Crystal  Space group  Case  Theory  Approx. Ta share of PDOS(E<sub>F</sub>) [%]  Approx. Ti share of PDOS(E<sub>F</sub>) [%]
Ta  Im-3m  randomly placed Ti atoms on Ta sites, 25.0 per 100 lattice sites  r²SCAN on PBEsol geometries  71  29